DFT results

A neutral vacancy on the tin sublattice in Ni8Sn2Sb [Immm, #71] (calculated in a cell of 33 atoms) was studied in r²SCAN, where its mean outward relaxation of the nearest neighbours around the defect equals -0.087 Å and its maximum change in position of a host atom equals 0.176 Å.